formula; system; theory; net spin on the atom (in its Voronoi cell) [electrons]
baddeleyite-type hafnia; F_{O}–La_{Hf} pair, charge +1, spin 1/2, on the O site with 3 Hf at a mean 2.08 Å, about C1 symmetry, nucleus: Hf with 7 O at 2.02 to 2.46 Å, 2.04 Å from the atom with the most spin; PBEsol on HSE06 geometries; -0.009